First-principles data

We ran DFT-PBEsol on V3RhGaTe8 (R3m, rhombohedral) and found that its theoretical band gap is 0.0 eV.